Computed values

According to GGA-PBE, an As atom occupying an In lattice site (AsIn) (next to 10 Au and 2 Ni) in orthorhombic Ni₅Au₇AgIn₃ (Amm2) (1-in-6 replacement) has a density of states within about 0.4 eV of the Fermi energy of 0.655 states/eV per atom.
At the GGA-PBEsol level, monoclinic TiV₃O₈ (C2/m) shows a net spin moment of 0.25 Bohr magnetons per atom.